First-principles data

Q: What does PET-OMAD-S (machine-learned potential) give for ScZr2Mg (space group #119)?
A: The enthalpy of formation is 0.03 eV/atom.

Task: estimate the r²SCAN result for fluorite-type PtSn2 (under biaxial strain of -1.2% in the (110) plane).
Answer: computed E_gap 0.00 eV

Q: What does r²SCAN give for RbBaP (space group #216) (remark: doubtful)?
A: The hole eff. mass (directional harmonic avg.) is 1.270 mₑ.

Task: estimate the PET-MAD-S 1.6 (machine-learned potential) result for TaNbMo6 (space group #123) (+2% biaxial strain in (100), no Poisson relaxation) (remark: without LO-TO splitting).
Answer: ω_max(Γ) 216 1/cm

Task: estimate the r²SCAN result for CdZnSeTe (space group #24) (external pressure of 2 GPa) (remark: without LO-TO splitting).
Answer: ω_max(Γ) 209 1/cm

Task: estimate the BEEF-vdW result for CrS (space group P63/mmc) (remark: not the ground state; doubtful).
Answer: mean Fermi velocity ⟨vF⟩ 3.291 10⁵ m/s

Q: What does MN15 give for KLi2P (space group #225)?
A: The computed lowest direct bandgap is 4.260 eV.

Task: estimate the r²SCAN result for Au2Si (space group #225).
Answer: enthalpy of formation 0.04 eV/atom

Task: estimate the r²SCAN result for IrIn6 (space group #123).
Answer: lowest zone-center optical phonon frequency (negative if imaginary) 12.50 1/cm

Q: What does HSE06 give for CaLiZrIn (space group #216)?
A: The computed E_gap is 0.00 eV.

Task: estimate the HSE06 result for Cd3HgTe4 (space group R3m) (+2.25% uniaxial strain along [1-100]).
Answer: lowest zone-center optical phonon frequency (negative if imaginary) 21.63 1/cm

Task: estimate the SevenNet-0 (machine-learned potential) result for Y2Ir2Ga (space group #71).
Answer: enthalpy of formation -0.89 eV/atom

Task: estimate the r²SCAN result for CaBiAsO6 (space group #149) (under biaxial strain of +1% in the (11-20) plane) (remark: without LO-TO splitting).
Answer: ω_max(Γ) 657 1/cm

Task: estimate the rVV10 result for PoTeSe4 (space group #5).
Answer: cell volume per atom 29.5 A^3/atom

Q: What does HSE06+D3(BJ) give for ZrSe2I2 (space group C2/m) (+2% biaxial strain in the (001) plane, other dimensions held) (remark: without LO-TO splitting)?
A: The ω_max(Γ) is 331 1/cm.

Task: estimate the AM05 result for Ga2Al4P3Bi3 (space group P-4m2).
Answer: computed E_gap 0.00 eV